{"compound": "Zr₃N", "space_group": "R-3c", "method": "r2SCAN", "remark": "the crystal is unstable", "−ΔE for reaction with Mg(s) [eV per Mg atom]": 0.09}
{"compound": "InₓGa₁₋ₓAs (x = 0.125)/Al₀.₂₅Ga₀.₇₅As₀.₈₇₅Sb₀.₁₂₅ interface (substrate: GaAs(001))", "method": "HSE06 + SOC", "conduction band offset of Al₀.₂₅Ga₀.₇₅As₀.₈₇₅Sb₀.₁₂₅ with respect to In₀.₁₂₅Ga₀.₈₇₅As [eV]": 0.363, "valence band offset of In₀.₁₂₅Ga₀.₈₇₅As with respect to Al₀.₂₅Ga₀.₇₅As₀.₈₇₅Sb₀.₁₂₅ [eV]": -0.0280, "theoretical bandgap of In₀.₁₂₅Ga₀.₈₇₅As [eV]": 1.09, "theoretical bandgap of Al₀.₂₅Ga₀.₇₅As₀.₈₇₅Sb₀.₁₂₅ [eV]": 1.42}
{"compound": "film of F-43m SiGe(110) on Pnma LaScO₃(100)", "method": "r2SCAN+rVV10", "work of separation per unit area [J/m^2]": 1.89, "smallest cross-interface atomic separation [Å]": 1.71, "potential step due to the interface dipole [eV]": 2.24}
{"compound": "LaAlO₃(11−20)–Ag(111) interface", "method": "r2SCAN+rVV10 with HSE06 band edges", "electron injection barrier [eV]": 1.59}
{"compound": "film of P6₃mc GaN(10-10) on C2/m As₂Te₃(100)", "method": "r2SCAN+rVV10", "work of separation per unit area [J/m^2]": 0.385, "smallest cross-interface atomic separation [Å]": 2.36, "potential step due to the interface dipole [eV]": 0.803}
{"compound": "R-3c Ni₃C(01-12)/P-3m1 Ag₂BaS₂(0001)", "method": "r2SCAN+rVV10 with HSE06 band edges", "remark": "this method failed a lab check: a barrier's change between two metals on one substrate", "electron injection barrier [eV]": 0.0789, "hole injection barrier [eV]": 1.91}
{"compound": "film of Fm-3m BaF₂(111) on R-3m RbLaS₂(0001)", "method": "r2SCAN+rVV10", "work of separation per unit area [J/m^2]": 0.241, "smallest cross-interface atomic separation [Å]": 2.95, "potential step due to the interface dipole [eV]": 0.981}
{"compound": "P63/mmc NiSb(0001) on R-3m TlErS2(0001)", "method": "r2SCAN+rVV10", "remark": "this method failed a lab check: work of separation", "work of separation per unit area [J/m^2]": 0.907}
{"compound": "I-42m Cu2CdSiTe4(001) on P42/mnm GeO2(100)", "method": "r2SCAN+rVV10", "work of separation per unit area [J/m^2]": 0.426, "smallest cross-interface atomic separation [Å]": 2.11, "potential step due to the interface dipole [eV]": -0.958}
{"compound": "film of F-43m ErAuSn(100) on Fd-3m Ge(100), lattice match 2", "method": "r2SCAN+rVV10", "work of separation per unit area [J/m^2]": 1.70, "smallest cross-interface atomic separation [Å]": 2.54, "potential step due to the interface dipole [eV]": -0.695}
{"compound": "P6₃mc AlN(10-10)/Fm-3m SrS(100) interface", "method": "r2SCAN+rVV10 with HSE06 band edges", "valence band offset of AlN with respect to SrS [eV]": -0.411, "conduction band offset of AlN with respect to SrS [eV]": 1.82}
{"compound": "Amm2 BaTiO₃(010)/I-42d CuAlS₂(101) interface", "method": "r2SCAN+rVV10 with HSE06 band edges", "valence band offset of BaTiO₃ with respect to CuAlS₂ [eV]": -2.71, "conduction band offset of BaTiO₃ with respect to CuAlS₂ [eV]": -2.33}
{"compound": "Fm-3m CaSe(100) on F-43m InP(100)", "method": "r2SCAN+rVV10", "work of separation per unit area [J/m^2]": 0.871, "smallest cross-interface atomic separation [Å]": 2.95, "potential step due to the interface dipole [eV]": -1.03}
{"compound": "P4/mcc NbTe4(100) on P63/mmc MoS2(0001), fit 2", "method": "r2SCAN+rVV10 with HSE06 band edges", "remark": "this method failed a lab check: a barrier's change between two metals on one substrate", "electron injection barrier [eV]": 0.721, "hole injection barrier [eV]": 0.726}
{"compound": "film of I4/mmm In(101) on Pm-3m ScPd₃(111)", "method": "r2SCAN+rVV10", "work of separation per unit area [J/m^2]": 2.48, "smallest cross-interface atomic separation [Å]": 2.73, "work function difference (In minus ScPd₃) [eV]": -0.534}
{"compound": "film of P6₃/mmc Ru(10-10) on P-3m1 Ni₂In₃(10-10)", "method": "r2SCAN+rVV10", "work of separation per unit area [J/m^2]": 4.42, "smallest cross-interface atomic separation [Å]": 2.56, "work function difference (Ru minus Ni₂In₃) [eV]": 0.607}